First-principles data

amorphous InGaZnO4 quenched at 3 K/ps, In atom (with a share of the trapped electrons; neighbours O at 2.13, 2.15 and 2.16 Å; nearest metal Ga at 2.60 Å; 2.11 Å from the defect) at an O vacancy holding one H (charge -1; as H on metal; the missing O was bonded to 1 Ga and 3 Zn; nearest metals Zn at 2.0 Å, Ga at 2.0 Å, In at 2.1 Å, Zn at 2.8 Å and Ga at 2.9 Å) by r²SCAN ΔSCF (remark: not checked against measurements; a learned potential made the glass; metals trap two of the electrons, and in HSE06 such forms are almost never as stable as charge +1; without the cell's charged background, about 0.2 eV higher per unit of positive charge) -> XPS chemical shift ΔEb of the In 3d level relative to its mean in the defect-free film -0.07 eV